formula	symmetry	system	method	remark	result
W4MoO12	I4/mmm	neutral O self-interstitial, relative to the pure elements, supercell of 34 atoms	hybrid DFT (HSE06)	doubtful: it includes the strain energy of another functional's geometry	defect formation enthalpy ΔHf -0.60 eV
Bi2O2BrI	P4mm	2D sheet, 1-layer slab	rVV10	-	CBM effective mass 0.21 m0
Zr2Ir3PtSi4	P-4m2	neutral Zr self-interstitial, relative to the pure elements, supercell of 30 atoms	hybrid DFT (HSE06)	doubtful: it includes the strain energy of another functional's geometry	defect formation enthalpy ΔHf 4.35 eV
Ti3PtSi4	Pm	Ta replacing Ti (site 3 of 3), substituted fraction x = 1/12	optB88-vdW	doubtful: it includes the strain energy of another functional's geometry	substitution energy 0.79 eV